Computed values

With HSE06, we obtain for interstitial F in zinc-blende GaP (F-43m) a r_min(F–P), charge state q = +1 of 1.69 Å and a r_min(F–Ga), charge state q = -1 of 2.21 Å.